BiZnK2Cs2P [No. 160] / LDA (remark: doubtful: it includes the strain energy of another functional's geometry) / energy relative to the composition-weighted average of Cs2K2ZnP2 and Cs2K2ZnBi2 in their R-3m forms 11.39 meV per atom